Calculations on Pb2ZrTiO6 in No. 25 (+1.5% biaxial strain in the (010) plane, other dimensions held) with DFT (PBEsol) yield a total energy per atom referenced to zero strain of 3.989 meV per atom and a direction-averaged in-plane stress σ_ip (positive for tension) of 3.426 GPa.
With DFT (PBEsol), we obtain for In3AlN4 in No. 160 (-1% biaxial strain in the (10-10) plane) a total energy per atom referenced to zero strain of 2.431 meV per atom and a direction-averaged in-plane stress σ_ip (positive for tension) of -2.631 GPa.
Calculations on Bi4AsO4Br in No. 12 (-2% uniaxial strain along [100]) with DFT (PBE) yield a total energy per atom referenced to zero strain of 2.302 meV per atom and a stress along the uniaxial loading direction (positive for tension) of -1.770 GPa.
With EAM (force field), we obtain for FePtPd2Ni4 in No. 25 (+0.5% biaxial strain in the (010) plane) a total energy per atom referenced to zero strain of 0.303 meV per atom and a direction-averaged in-plane stress σ_ip (positive for tension) of 0.753 GPa.
With PET-MAD-S 1.6 (machine-learned potential), we obtain for Nb7Co6 in R-3m (+2% biaxial strain in the (0001) plane) a total energy per atom referenced to zero strain of 11.29 meV per atom and a direction-averaged in-plane stress σ_ip (positive for tension) of 6.249 GPa.
Calculations on Ge3Si in No. 156 (-2.4% uniaxial strain along [1-100]) with DFT (PBE) yield a total energy per atom referenced to zero strain of 5.364 meV per atom and a stress along the uniaxial loading direction (positive for tension) of -3.092 GPa.
With PET-MAD-S 1.6+D3(BJ) (machine-learned potential), we obtain for Cd4HgS5 in No. 44 (+1% biaxial strain in the (001) plane) a total energy per atom referenced to zero strain of 0.519 meV per atom and a direction-averaged in-plane stress σ_ip (positive for tension) of 0.324 GPa.
Calculations on cubic perovskite CsCdF3 (+1% uniaxial strain along [110]) with DFT (PBE) yield a total energy per atom referenced to zero strain of 0.350 meV per atom and a stress along the uniaxial loading direction (positive for tension) of 0.591 GPa.
Calculations on Ti5MoIr6 in No. 6 (-1.5% biaxial strain in the (010) plane) with PET-OMAD-S (machine-learned potential) yield a total energy per atom referenced to zero strain of 7.423 meV per atom and a direction-averaged in-plane stress σ_ip (positive for tension) of -5.609 GPa.
Calculations on beta-Si3N4 (+2.4% biaxial strain in the (0001) plane) with DFT (PBEsol) yield a total energy per atom referenced to zero strain of 20.00 meV per atom and a direction-averaged in-plane stress σ_ip (positive for tension) of 12.56 GPa.
Calculations on SnGeSSe3 in No. 156 (+2% uniaxial strain along [1-100]) with revPBE+D3(BJ) (remark: doubtful: it relaxed to a cell whose proportions differ from the given one's by over 8%) yield a total energy per atom referenced to zero strain of 1.999 meV per atom and a stress along the uniaxial loading direction (positive for tension) of 1.491 GPa.
Calculations on TiTaN in No. 65 (+1.8% shear strain between [100] and [001]) with MACE-MPA-0 (machine-learned potential) yield a total energy per atom referenced to zero strain of 1.598 meV per atom and a σ_shear of 2.187 GPa.
With DFT (PBEsol), we obtain for GeSc2Se2Te2 in I-4m2 (+2% uniaxial strain along [100]) a total energy per atom referenced to zero strain of 4.032 meV per atom and a stress along the uniaxial loading direction (positive for tension) of 2.496 GPa.
With Vashishta (force field), we obtain for beta-quartz SiO2 (+2.4% uniaxial strain along [1-100], other dimensions held) a total energy per atom referenced to zero strain of 2.019 meV per atom and a stress along the uniaxial loading direction (positive for tension) of 1.979 GPa.
With DFT (PBEsol), we obtain for MgHg2Te3 in No. 119 (-2.4% uniaxial strain along [110]) a total energy per atom referenced to zero strain of 1.322 meV per atom and a stress along the uniaxial loading direction (positive for tension) of -0.499 GPa.
With PET-MAD-S 1.6+D3(BJ) (machine-learned potential), we obtain for Ga4Te2SeS in No. 156 (+2.4% biaxial strain in the (0001) plane, other dimensions held) a total energy per atom referenced to zero strain of 9.649 meV per atom and a direction-averaged in-plane stress σ_ip (positive for tension) of 2.350 GPa.
Calculations on YSc2N3 in No. 71 (+0.5% uniaxial strain along [100]) with SevenNet-l3i5 (machine-learned potential) yield a total energy per atom referenced to zero strain of 0.299 meV per atom and a stress along the uniaxial loading direction (positive for tension) of 1.503 GPa.
Calculations on Mg4Se3S in No. 221 (+1.2% shear strain between [001] and [110]) with DFT (PBE) yield a total energy per atom referenced to zero strain of 0.409 meV per atom and a σ_shear of 0.540 GPa.
Calculations on moissanite-6H (SiC) (+1.5% biaxial strain in the (0001) plane, other dimensions held) with Tersoff (force field) yield a total energy per atom referenced to zero strain of 8.351 meV per atom and a direction-averaged in-plane stress σ_ip (positive for tension) of 8.814 GPa.
With DFT (LDA), we obtain for Cd8S5Se3 in No. 6 (+1% uniaxial strain along [001], other dimensions held) a total energy per atom referenced to zero strain of 0.497 meV per atom and a stress along the uniaxial loading direction (positive for tension) of 0.874 GPa.
With MACE-MPA-0 (machine-learned potential), we obtain for 2H-CuInO2 (-1.2% biaxial strain in the (0001) plane) a total energy per atom referenced to zero strain of 2.125 meV per atom and a direction-averaged in-plane stress σ_ip (positive for tension) of -2.009 GPa.
Calculations on CoCr2O4 in No. 216 (-2.25% biaxial strain in the (111) plane) with rigid-ion Morse (force field) yield a total energy per atom referenced to zero strain of 11.56 meV per atom and a direction-averaged in-plane stress σ_ip (positive for tension) of -8.060 GPa.
With GFN1-xTB (tight binding), we obtain for rutile-type RuO2 (+2.4% biaxial strain in the (001) plane) a total energy per atom referenced to zero strain of 12.05 meV per atom and a direction-averaged in-plane stress σ_ip (positive for tension) of 5.967 GPa.
Calculations on ZrGa2-type TiAl2 (-1.2% biaxial strain in the (001) plane) with PET-OMAD-S (machine-learned potential) yield a total energy per atom referenced to zero strain of 2.652 meV per atom and a direction-averaged in-plane stress σ_ip (positive for tension) of -2.434 GPa.